Calculated properties

Si4GeSn3 (#160) | DFT-PBEsol | volume 25.3 Å³/atom
TiRe3S6Te2 (#156) | rVV10 | magnetic moment 0.01 μB/atom